crystal  space group  system  method  result
tetragonal Ti2Pt2PbSi  P-4m2  -  PET-OMAD-S (machine-learned potential)  formation energy -0.7 eV/atom
trigonal TaNb3C2Sb2  P3m1  -  mBEEF  cell volume per atom 15 Å^3/atom
tetragonal Y2VAsO8  I-4m2  -  evGW0@r2SCAN  computed bandgap energy 6.5 eV
monoclinic BaAuSi2P3  P21/m  -  HSE06  cell volume per atom 24 Å^3/atom
rhombohedral TiV2MoO6  R3  (11-20) biaxial strain, ε = -1.2%  PBEsol  computed bandgap energy 0.0 eV
orthorhombic Cs4Cu3Ag  Pmm2  -  PBEsol  cell volume per atom 37 Å^3/atom
trigonal Y2In3Ga3N8  P3m1  using the Sc2In3Ga3N8 cell parameters  r2SCAN  mean NN distance 2.020 Å; average Y-site bond length (4 nearest neighbors) 2.159 Å
tetragonal Cd4ZnSeTe4  I-4m2  -  PBEsol  hole effective mass (harmonic mean over directions) 0.143 mₑ; VRH shear modulus G 15.72 GPa; modulus of elasticity (Hill average) 42.22 GPa; C11 70.32 GPa; C12 25.76 GPa